Calculated properties

fcc Li by r²SCAN+D4 → density of states N(E) averaged over approximately E$_{F}$ ± 0.4 eV 0.476 states/eV per atom
B3 AlAs by AM05 → directional harmonic mean hole mass ⟨1/m$_{h}$*⟩⁻¹ 0.228 mₑ
CaIrSi$_{3}$ (No. 107), at the lattice parameters of LaIrSi$_{3}$ by PBEsol → mean nearest-neighbor separation 2.520 angstrom, ⟨d$_{NN}$⟩ (Ca site, 17-fold coordination) 3.256 angstrom
Ba$_{3}$Al$_{3}$Si$_{2}$GeH$_{3}$ (No. 146) by PBEsol → D$_{calc}$ 4.235 g/cc, mean nearest-neighbor separation 2.143 angstrom, length of lattice vector a 7.463 angstrom, unit cell dimension c 15.24 angstrom, mean interatomic distance between germanium and its 3 nearest neighbouring atoms 2.538 angstrom, mean interatomic distance between silicon and its 3 nearest neighbouring atoms 2.510 angstrom